First-principles data

PBEsol predicts that monoclinic YIr3 (space group C2/m, monoclinic) has a density of states within about 0.4 eV of the Fermi level of 0.905 states/eV per atom.
r²SCAN gives aluminum on the tin site (site 2 of 3) in orthorhombic La2Ni3IrSn4 (space group C222, orthorhombic) (1 out of 12) a density of states within about 0.4 eV of the Fermi level of 0.617 states/eV per atom.
r2SCAN+SOC predicts that monoclinic W3Al8 (space group C2/m, monoclinic) has a density of states within about 0.4 eV of the Fermi level of 0.187 states/eV per atom.
r2SCAN+rVV10 predicts that iridium on the cobalt site in cubic Nb3Co (space group Pm-3n, cubic) (1 out of 8) has a density of states within about 0.4 eV of the Fermi level of 0.907 states/eV per atom.
PBEsol predicts that monoclinic LaCoBC (space group Cc, monoclinic) (remark: doubtful: the average over energy may be far from the value at the Fermi level itself, and can even change the other way) has a density of states within about 0.4 eV of the Fermi level of 0.618 states/eV per atom.
AM05 gives hexagonal Ti3ZnN (space group P6_3/mmc, hexagonal) a density of states within about 0.4 eV of the Fermi level of 0.519 states/eV per atom.
mBEEF gives Mg2Ir5GaB2 (space group P4/mbm) a density of states within about 0.4 eV of the Fermi level of 0.289 states/eV per atom.
r2SCAN+D3(BJ)-ATM+SOC predicts that carbon on the nitrogen site (site 4 of 8) in trigonal NbMo3N4 (space group P3m1, trigonal) (12.5% C doping) has a density of states within about 0.4 eV of the Fermi level of 0.400 states/eV per atom.